Simulation summary

compound & system & functional & remark & initial-state Bader charge of Ru (no core hole) [e] & Bader charge on Ru in the core-hole state, including the charge of the hole [e] & Bader electron gain ΔN of the adsorbate in response to core ionization (overestimates the transferred charge) \\
\hline
Ru(0001) with a quarter monolayer of atomic oxygen adsorbed at hcp hollows in a (2×2) arrangement & Ru atom (bonded to 4 O) of intact adsorbed RuO4, coverage 0.99 × 10¹⁴ cm⁻² & r2SCAN on r2SCAN+rVV10 geometries & partly dissociated, with a bond stretched by over 18%; at best metastable, as a reacted form is lower & 1.58 & 1.18 & 1.05 \\